DFT results

At the LDA level, monoclinic Nb$_2$Te$_2$Se (C2/m) shows a G-modulus of 54 GPa and a Young's modulus of elasticity of 134 GPa. At the Boltzmann equation in r2SCAN+rVV10 level, Cu₂MgSiTe₄ (I4̄2m) shows a proportion of κ$_L$ due to wave-like phonon tunnelling at room temperature (Boltzmann equation, r2SCAN) of 1.12 %, a κ$_{ph}$ anisotropy ratio (max/min, 300 K, r2SCAN-BTE) of 1.26, a lattice contribution to the thermal conductivity along the least conducting axis at room temperature, calculated by solving the BTE with the r²SCAN functional of 5.19 W m-1 K-1, an average phonon linewidth-to-frequency ratio at room temperature from the Boltzmann transport equation with r2SCAN of 1.26 % and a mean phonon thermal conductivity κ$_{ph}$ at room temperature calculated using r2SCAN with van der Waals corrections of 6.08 W m-1 K-1. According to r2SCAN+rVV10, monoclinic AgCd$_2$GaSe$_2$S$_2$ (Cm) has a lattice thermal conductivity along the a axis at room temperature from the Boltzmann transport equation with r2SCAN of 0.78 W m-1 K-1, a r2SCAN lattice thermal conductivity κ$_L$ in the b direction at room temperature from the phonon Boltzmann equation of 1.19 W m-1 K-1, a phonon thermal conductivity along the c axis at room temperature from r2SCAN Boltzmann transport calculations of 0.91 W m-1 K-1, a phonon mean free path at 50% cumulative lattice thermal conductivity at room temperature (BTE, r2SCAN) of 9.6 nm, an isotopically pure average lattice thermal conductivity at room temperature (r2SCAN, BTE) of 0.97 W m-1 K-1 and a τ$_{4ph}$⁻¹/τ$_{tot}$⁻¹ for heat-carrying modes (r2SCAN-BTE, T = 300 K) of 32.0 %. At the r2SCAN level, cubic WBe$_2$ (Fd$\bar{3}$m) shows a cell volume per atom of 10.4 A^3/atom.